DFT results

Q: What does r2SCAN meta-GGA give for NiSrGe in C2/m, monoclinic?
A: The V_zz(Sr) is -3.64 ×10²¹ V/m², the electric field gradient asymmetry η at the strontium nucleus is 0.77, the modulus of the strontium nuclear quadrupole coupling e²Qq/h is 26.8 MHz, the highest Sr NQR frequency is 4.25 MHz, the V_zz(Ni) is -3.09 ×10²¹ V/m² and the electric field gradient asymmetry η at the nickel nucleus is 0.25.

Task: estimate the r2SCAN+rVV10 result for C26H24Cd2N6O14 in P-1.
Answer: V_zz(Cd) -11.0 ×10²¹ V/m² and electric field gradient asymmetry η at the cadmium nucleus 0.20

Q: What does r2SCAN meta-GGA give for RhAgF6 in Fm-3m, cubic?
A: The V_zz(Ag) is -1.52 ×10²¹ V/m², the electric field gradient asymmetry η at the silver nucleus is 0.00, the V_zz(Rh) is -22.9 ×10²¹ V/m², the electric field gradient asymmetry η at the rhodium nucleus is 0.00, the V_zz(F) is 19.3 ×10²¹ V/m² and the electric field gradient asymmetry η at the fluorine nucleus is 0.29.

Task: estimate the r2SCAN meta-GGA result for Ni2La2Ge2C in C2/m, monoclinic.
Answer: V_zz(La) 7.04 ×10²¹ V/m², electric field gradient asymmetry η at the lanthanum nucleus 0.71, modulus of the lanthanum nuclear quadrupole coupling e²Qq/h 35.1 MHz, highest La NQR frequency 7.11 MHz, V_zz(Ni) 2.70 ×10²¹ V/m² and electric field gradient asymmetry η at the nickel nucleus 0.54

Task: estimate the r2SCAN meta-GGA result for BiPt2Zr2 in P4/mbm, tetragonal.
Answer: V_zz(Zr) 10.6 ×10²¹ V/m², electric field gradient asymmetry η at the zirconium nucleus 0.30, modulus of the zirconium nuclear quadrupole coupling e²Qq/h 45.3 MHz, highest Zr NQR frequency 13.4 MHz, V_zz(Bi) -5.52 ×10²¹ V/m² and electric field gradient asymmetry η at the bismuth nucleus 0.00

Task: estimate the r2SCAN meta-GGA result for Ga4AuIr3Sr2 in P-4m2, tetragonal.
Answer: V_zz(Sr) 2.35 ×10²¹ V/m², electric field gradient asymmetry η at the strontium nucleus 0.69, modulus of the strontium nuclear quadrupole coupling e²Qq/h 17.4 MHz and highest Sr NQR frequency 2.78 MHz

Q: What does r2SCAN meta-GGA give for SnInRh2 in P4/mmm, tetragonal?
A: The V_zz(Rh) is -2.26 ×10²¹ V/m², the electric field gradient asymmetry η at the rhodium nucleus is 0.48, the V_zz(In) is -6.40 ×10²¹ V/m², the electric field gradient asymmetry η at the indium nucleus is 0.00, the modulus of the indium nuclear quadrupole coupling e²Qq/h is 119 MHz and the highest In NQR frequency is 19.9 MHz.

Task: estimate the r2SCAN+U result for TiMn2CdO6 in R3, rhombohedral.
Answer: V_zz(Cd) 7.15 ×10²¹ V/m², electric field gradient asymmetry η at the cadmium nucleus 0.00, V_zz(Ti) 2.93 ×10²¹ V/m², electric field gradient asymmetry η at the titanium nucleus 0.00, modulus of the titanium nuclear quadrupole coupling e²Qq/h 17.5 MHz and highest Ti NQR frequency 3.76 MHz